First-principles data

| compound | symmetry | case | method | remark | net spin on all the As atoms [electrons] | net spin on all the Ga atoms [electrons] | net spin on all the O atoms [electrons] | net spin on all the Si atoms [electrons] |
|---|---|---|---|---|---|---|---|---|
| zinc-blende GaAs | F-43m | O on As's site next to Si on Ga's site, charge -1, spin 1/2, about Cs symmetry | PBEsol on HSE06 geometries | this charge is never the stable one; not a gapped ground state in this method | 0.41 | 0.56 | 0.02 | 0.00 |